First-principles data

crystal & space group & functional & lowest zone-centre optic mode frequency (negative when imaginary) [cm-1] \\
\hline
SrCaAu2Zn & Imm2 & DFT (PBEsol) & 56.74 \\